| crystal | space group | system | functional | remark | result |
|---|---|---|---|---|---|
| WN (10-10) surface | P63mc, no. 186 | 7.5 Å film | r2SCAN | doubtful: the cells may differ in a second way, such as a distortion that only some of them made, so their differences needn't come from the stated change | average nearest-neighbour interatomic distance 1.977 angstrom; slab thickness between the outermost nuclei 5.933 angstrom; separation of the closest pair of atoms 1.925 angstrom |
| CuAgCs2O2 (010) surface | C2/m, no. 12 | 5.9 Å film | PBE | - | average nearest-neighbour interatomic distance 2.195 angstrom; slab thickness between the outermost nuclei 3.353 angstrom; separation of the closest pair of atoms 1.828 angstrom |
| AlIn2Sb3 (100) surface | I-4m2, no. 119 | 9.2 Å film | HSE06 | - | ionization potential (IP) 5.03 eV |
| AuCu3Sn4 | C2 | neutral Cu vacancy (site 2 of 3), 32-atom cell | r2SCAN | - | near-Fermi-level density of states (DOS, window half-width ≈ 0.4 eV) 0.315 states/eV per atom |
| L10 ZnNi (110) surface | - | 11.5 Å film | PBE | - | E_surf 1.59 J/m2 |
| NbAs (100) surface | I41md, no. 109 | 6.9 Å film | PET-MAD-S 1.6 (machine-learned potential) | - | E_surf 2.36 J/m2 |
| Sn3MgO4 | Pmm2, no. 25 | freestanding sheet, 1 layer | r2SCAN+D3(BJ) | - | heat of formation -1.60 eV atom⁻¹ |
| MoW2 | Cmmm, no. 65 | - | PBE | - | lattice parameter a 4.497 angstrom; unit cell dimension b 9.540 angstrom; c-axis length 4.489 angstrom; density 15.99 g/cm³; average nearest-neighbour interatomic distance 2.750 angstrom; separation of the closest pair of atoms 2.750 angstrom |
| BiNaF4 (11-20) surface | R-3m, no. 166 | 6.0 Å film | PET-OMAD-S (machine-learned potential) | - | E_surf 0.36 J/m2 |
| Al5GaN6 | P3m1, no. 156 | - | HSE06@PBE | - | calculated max. energy gap near EF 4.850 eV; calculated HOMO-LUMO energy gap ΔEHL 4.850 eV |
| Li8Se3SO16 | P1 | - | SevenNet-0 (machine-learned potential) | - | bulk modulus K 35 GPa |
| SnGeSi4O12 | C2, no. 5 | - | PBEsol | doubtful | harmonic mean of the directional hole effective masses 3.736 mₑ |
| SnGeN2 (010) surface | Ima2, no. 46 | 7.8 Å film | HSE06@PBE | - | calculated band gap Eg 1.91 eV |
| Hf3S4Se2 | C2/m, no. 12 | - | PET-MAD-S 1.6+D3(BJ) (machine-learned potential) | - | bulk modulus K 30 GPa |
| cubic NbC | - | - | PBE | - | near-Fermi-level density of states (DOS, window half-width ≈ 0.2 eV) 0.372 states/eV per atom; Fermi-surface average of vF 8.018 10⁵ m/s |
| MgLiN (101) surface | P42/mmc, no. 131 | 11.5 Å film | PBEsol+D3(BJ) | doubtful: it includes the strain energy of another functional's geometry | E_surf 1.36 J/m2 |